Calculated properties

1. Ag2SrTe2 (I4/mmm), (100) face, 4.2 Å film: HSE06 (remark: doubtful: it includes the strain energy of another functional's geometry) γ_surf 0.3 J/m^2
2. InNi8Sn2 (Immm), (001) face, 5.5 Å film: HSE06 (remark: doubtful: it includes the strain energy of another functional's geometry) γ_surf 1.8 J/m^2
3. CuBiS2 (R-3m), (11-20) surface, 10.4 Å film: PBEsol γ_surf 0.4 J/m^2
4. ordered ZnS0.4Te0.6 (I-4m2), (100) face, 6.2 Å film: HSE06 (remark: doubtful: the cells may differ in a second way, such as a distortion that only some of them made, so their differences needn't come from the stated change) γ_surf 0.3 J/m^2
5. Bi2PdSn3Sr3 (P-62m), (10-10) face, 7.1 Å film: PBEsol γ_surf 0.4 J/m^2
6. HfNbTa (I4mm), (100) face, 5.0 Å film: PET-MAD-S 1.6 (machine-learned potential) γ_surf 2.3 J/m^2
7. LiO2 (lithium superoxide) (Pbca), (100) face, 7.7 Å film: PBEsol γ_surf 0.5 J/m^2
8. Pd3AgCu2 (P-3m1), (10-10) surface, 7.1 Å film: PET-OMAD-S (machine-learned potential) γ_surf 1.7 J/m^2
9. Ca4Ga2Al (R-3m), (0001) surface, 16.7 Å film: PET-MAD-S 1.6 (machine-learned potential) γ_surf 0.5 J/m^2
10. Rb2SrSn2Se4 (C2/m), (010) surface, 8.4 Å film: r2SCAN γ_surf 0.3 J/m^2
11. AgScZn2 (F-43m), (110) face, 4.5 Å film: r2SCAN+SOC (remark: doubtful: it includes the strain energy of another functional's geometry) γ_surf 1.2 J/m^2
12. BaTiRhP2 (I-4m2), (100) surface, 3.9 Å film: PET-MAD-S 1.6 (machine-learned potential) γ_surf 1.2 J/m^2
13. AlCu5Ni6 (Immm), (001) face, 10.7 Å film: EAM (force field) γ_surf 1.7 J/m^2
14. MoNb3Ta (P-1), (010) face, 10.3 Å film: r2SCAN+SOC (remark: doubtful: it includes the strain energy of another functional's geometry) γ_surf 2.6 J/m^2
15. Co4MgSn6 (I-42m), (001) face, 14.0 Å film: SevenNet-l3i5 (machine-learned potential) γ_surf 0.6 J/m^2
16. CrMnV4 (P4/mmm), (110) face, 4.1 Å film: LDA (remark: doubtful: it includes the strain energy of another functional's geometry) γ_surf 3.4 J/m^2
17. Ag2F8GaNi (Cmmm), (010) face, 7.4 Å film: r2SCAN γ_surf 0.2 J/m^2
18. Al5In (P4/mmm), (110) face, 8.3 Å film: LDA (remark: doubtful: it includes the strain energy of another functional's geometry) γ_surf 0.9 J/m^2
19. AlCu (P21/m), (010) face, 11.9 Å film: PET-OMAD-S (machine-learned potential) γ_surf 1.4 J/m^2
20. AgBGeO4 (I-4), (100) face, 4.9 Å film: HSE06 γ_surf 0.4 J/m^2
21. Zr2Ti2BiSb (I4mm), (100) surface, 7.9 Å film: PET-MAD-S 1.6 (machine-learned potential) γ_surf 1.6 J/m^2
22. AlIrPdZr (F-43m), (110) face, 4.5 Å film: PBEsol γ_surf 1.6 J/m^2
23. CaIrNiP2 (I-4m2), (100) face, 7.9 Å film: PET-OMat-S (machine-learned potential) γ_surf 0.9 J/m^2
24. SnTiV (I4/mmm), (001) face, 7.1 Å film: HSE06 (remark: doubtful: it includes the strain energy of another functional's geometry) γ_surf 0.9 J/m^2